We ran DFT (PBE) on NiAs-type chromium antimonide and found that its magnetic moment is 0.00 Bohr magnetons per atom. We ran r2SCAN meta-GGA on BeMn [#186] and found that its magnetic moment is 0.50 Bohr magnetons per atom. When MnK2Cl2F4 [#139] is calculated with r2SCAN meta-GGA, the magnetic moment is 0.33 Bohr magnetons per atom. We ran r2SCAN meta-GGA on InZnNi3Ca [#189] and found that its magnetic moment is 0.00 Bohr magnetons per atom. When FeMnGe [#129] is calculated with r2SCAN meta-GGA, the magnetic moment is 1.84 Bohr magnetons per atom. When LuKGeS4 [#4] is calculated with r2SCAN meta-GGA, the magnetic moment is 0.00 Bohr magnetons per atom. We ran r2SCAN+rVV10 on MgFe2O4 [P-3m1] and found that its magnetic moment is 0.00 Bohr magnetons per atom. When MgFe2O4 (spinel, Fd-3m) is measured, the saturation moment per atom is 0.157 μB (0 K). We ran r2SCAN meta-GGA on SnZrCl6 [#148] and found that its magnetic moment is 0.00 Bohr magnetons per atom. We ran r2SCAN+rVV10 on AcTlTe2 [#225] and found that its magnetic moment is 0.00 Bohr magnetons per atom. We ran DFT (PBEsol) on Th3P4-type Pa3As4 and found that its magnetic moment is 0.00 Bohr magnetons per atom. We ran r2SCAN meta-GGA on Be2CuNi [#225] and found that its magnetic moment is 0.00 Bohr magnetons per atom. When Be2RaN2 [#140] is calculated with HSE06 hybrid DFT, the magnetic moment is 0.00 Bohr magnetons per atom. When Mg3Zn3N4 [Pmc21] is calculated with HSE06 hybrid DFT, the magnetic moment is 0.00 Bohr magnetons per atom. When NbTe2Br2 [#12] is calculated with r2SCAN+rVV10, the magnetic moment is 0.00 Bohr magnetons per atom. We ran DFT (PBE) on RbIO3 (rubidium iodate) [#160] and found that its magnetic moment is 0.00 Bohr magnetons per atom. When RuFeUSi2 [#129] is calculated with r2SCAN meta-GGA, the magnetic moment is 0.00 Bohr magnetons per atom.